Al2SeS [P-3m1]
functional: PBE0@PBE
calculated band gap: 2.6 eV